With PBEsol, we obtain for monoclinic InRbP(010) (C2/m) (8.3 Å film) an E_surf of 0.5 J m⁻².
Calculations on monoclinic SnMg3SrN4(010) (Cm) (3.4 Å film) with r2SCAN yield an E_vac − E_CBM of 2.9 eV.
Calculations on tetragonal In3Pd4Hf(100) (I4/mmm) (11.6 Å film) with SevenNet-0 (machine-learned potential) yield an E_surf of 0.8 J m⁻².
Calculations on tetragonal Al4NiCo5Ta2 (I4/mmm) with r2SCAN yield a ΔH_f of -0.4 eV atom⁻¹.
With HSE06, we obtain for rhombohedral TiBi2SrO6 (R3) a calculated width of the largest electronic gap close to E_F of 4.059 eV and a calculated energy of the lowest unoccupied state relative to the highest occupied state of 4.059 eV.
With LDA, we obtain for monoclinic In4SrBaO8 (Pm) an electron effective mass of 0.30 mₑ.
Calculations on an antimony substitutional on magnesium in wurtzite magnesium selenide (1 in 24) with r2SCAN+D3(BJ) yield a net spin magnetic moment per cell of 1 μ_B and a largest local spin magnetic moment μ_spin of 0.399 μ_B.
With r2SCAN, we obtain for trigonal CuNiCo4(11-20) (P3m1) (4.9 Å film) a magnetization M of 1.4 Bohr magnetons per atom.